Calculated properties

| compound | space group | case | theory | remark | result |
|---|---|---|---|---|---|
| Ga₄PdSc | P2₁/m, No. 11 | Ge at the Ga position (5-fold site), 1 in 16 | rMS-RPBEl | - | average DOS within approximately ±0.4 eV of the Fermi level 0.308 states/eV per atom |
| Al₂Cu₄TiSc | I4₁/amd, No. 141 | - | DFT-PBEsol | - | average DOS within approximately ±0.4 eV of the Fermi level 0.318 states/eV per atom; VRH shear modulus G 61.67 GPa; E_VRH 160.3 GPa; C11 176.1 GPa; C12 110.6 GPa; C13 112.4 GPa |
| MoNb₂TaAs₄ | P1, No. 1 | - | DFT-r2SCAN | - | average DOS within approximately ±0.4 eV of the Fermi level 0.381 states/eV per atom; VRH shear modulus G 102.4 GPa; E_VRH 258.5 GPa; ΔE_mix vs. Pc NbMoAs₂ and Pc TaNbAs₂ 2.096 meV/atom; polycrystalline Poisson's ratio ν (Hill average) 0.262; longitudinal wave velocity of the polycrystalline aggregate 5.864 km/s |
| Zr4N3 | R3m | neutral N vacancy (site 1 of 3), 28-atom cell | DFT (LDA) | - | average DOS within approximately ±0.4 eV of the Fermi level 0.524 states/eV per atom |
| Ba3Sr2Pd | Immm | In substituting for Pd, 25% In | DFT-PBEsol | - | average DOS within approximately ±0.4 eV of the Fermi level 1.206 states/eV per atom |
| Cu₂TiZrSi₄ | P4mm, No. 99 | neutral Si on the Cu site, 32-atom cell | DFT-r2SCAN | - | average DOS within approximately ±0.4 eV of the Fermi level 0.246 states/eV per atom |
| BaCaCoN2 | C2/m | - | BEEF-vdW | - | average DOS within approximately ±0.4 eV of the Fermi level 0.580 states/eV per atom; spin polarization P close to the Fermi level -49.53 %; largest on-site spin moment 0.839 μB |
| Sc2Rh4Pt2B | I4/mmm | Al substituting for B, 1 in 4 | DFT-PBEsol | - | average DOS within approximately ±0.4 eV of the Fermi level 0.665 states/eV per atom |
| AlRu₄Nb₃ | P4/mmm, No. 123 | neutral Al on the Nb site (14-fold site), 32-atom cell | vdW-DF3-opt2 | - | average DOS within approximately ±0.4 eV of the Fermi level 0.753 states/eV per atom |
| Pd4Se | P-421c | - | DFT-HSE06 | - | average DOS within approximately ±0.4 eV of the Fermi level 0.349 states/eV per atom |
| VPt3Se6Te2 | P-3m1 | Cr substituting for Pt (next to 6 Te), 1 in 9 | rVV10 | - | average DOS within approximately ±0.4 eV of the Fermi level 0.461 states/eV per atom; spin polarization P close to the Fermi level 52.78 %; total magnetic moment per cell 6.513 μB; largest on-site spin moment 2.737 μB |
| Sn₄IrRh₃Ba₂ | P4̄m2, No. 115 | - | DFT-HSE06 | - | average DOS within approximately ±0.4 eV of the Fermi level 0.475 states/eV per atom |
| Y4AsTe3 | Cmmm | - | optB88-vdW | - | average DOS within approximately ±0.4 eV of the Fermi level 0.464 states/eV per atom |
| Ca2AgIn5 | I4/mmm | neutral H interstitial, 32-atom cell | DFT-HSE06 | - | average DOS within approximately ±0.4 eV of the Fermi level 0.369 states/eV per atom |
| RhOsSrBaO₆ | R3, No. 146 | - | WC | - | average DOS within approximately ±0.4 eV of the Fermi level 0.409 states/eV per atom; spin polarization P close to the Fermi level 29.12 %; largest on-site spin moment 1.493 μB |
| In₂AgAu₉ | P4/mmm, No. 123 | neutral Ag on the Au site (site 3 of 4), 24-atom cell | DFT-r2SCAN | - | average DOS within approximately ±0.4 eV of the Fermi level 0.295 states/eV per atom |
| Zr4CoCu3 | Pmm2 | neutral Zr vacancy (next to 7 Cu), 32-atom cell | DFT-r2SCAN | - | average DOS within approximately ±0.4 eV of the Fermi level 0.904 states/eV per atom |
| ZnVHf₂ | P4/mmm, No. 123 | neutral vanadium on the Zn site, 32-atom cell | DFT-PBEsol | doubtful | average DOS within approximately ±0.4 eV of the Fermi level 1.168 states/eV per atom; spin polarization P close to the Fermi level -9.70 %; total magnetic moment per cell 7.048 μB; largest on-site spin moment 1.922 μB |
| Hf3ZrBi2As2 | P3m1 | - | HISS | - | average DOS within approximately ±0.4 eV of the Fermi level 0.220 states/eV per atom |
| Ni₃CoGe₂Si₂ | Amm2, No. 38 | neutral H in an interstitial position, 32-atom cell | DFT-HSE06 | - | average DOS within approximately ±0.4 eV of the Fermi level 0.133 states/eV per atom |
| CrB-type YSi | - | La at the Y position, 1 in 16 | DFT-r2SCAN | - | average DOS within approximately ±0.4 eV of the Fermi level 0.511 states/eV per atom |
| V₂Nb₂C₃ | R3m, No. 160 | Ta at the Nb position (6-fold site), 1 in 8 | optB86b-vdW | - | average DOS within approximately ±0.4 eV of the Fermi level 0.604 states/eV per atom |
| Ga₇Ag₂Sr₃ | C2/m, No. 12 | neutral Sr vacancy (20-fold site), 36-atom cell | DFT-PBEsol | - | average DOS within approximately ±0.4 eV of the Fermi level 0.388 states/eV per atom |
| Sn₄NbS₈Se₂ | P3̄m1, No. 164 | Br at the Se position, 1 in 6 | HSE06+D3(BJ) | - | average DOS within approximately ±0.4 eV of the Fermi level 0.190 states/eV per atom |